titanium nitride (100) (Fm3̄m) on a lithium antimonide (100) (Fm3̄m) substrate, lattice match 3 by r2SCAN+rVV10 (remark: this method failed a lab check: work of separation) → work of separation 0.936 J/m^2
trigonal Cs₃ScNb₂O₈ [#164] by G0W0 from r2SCAN (with r2SCAN's spin-orbit coupling added) → calculated minimum direct band gap (G0W0+SOC) 6.84 eV, calculated energy difference between the lowest direct and fundamental quasiparticle gaps (G₀W₀ including spin–orbit coupling) 0.11 eV
LaZn₅ (101̄0) (P6/mmm) on a zinc germanium nitride (120) (Pna2₁) substrate by r2SCAN+rVV10 → closest atomic contact across the interface 2.27 angstrom, interfacial dipole -1.43 eV
tetragonal Y₂InGe₂ [#127], partner: Al(111) by r2SCAN+rVV10 → work of adhesion to Al(111) (r2SCAN+rVV10) 1.57 J/m^2, r2SCAN+rVV10 wetting ratio with Al(111) 0.72